Computed values

compound, symmetry, case, theory, free-carrier plasma energy [eV]
CsPd5CdS2, P4/mmm, "wavelength: 633, thickness: 10", "PBEsol, from the optical spectrum", 2.75
SrGaN, P4/nmm, -, "r2SCAN, from the optical spectrum", 3.41
cubic Li3Ge, No. 225, -, "r2SCAN, from the optical spectrum", 5.97
hexagonal CuThSi, No. 194, -, "r2SCAN, from the optical spectrum", 3.27